diamond cubic Si (space group Fd-3m), In on Si's site next to interstitial Ni, charge 0, spin 1/2, about Cs symmetry, nucleus: Ni with 5 Si at 2.27 to 2.37 Å and 1 In at 2.53 Å, part of the defect and with the most spin | DD-PBE0 on HSE06 geometries (remark: transition-metal guests' couplings missed their lab check; much of the isotropic part may be the PAW potential's error; the orbital term is left out, and may be large) | ⁶¹Ni isotropic hyperfine coupling constant a_iso 35.7 MHz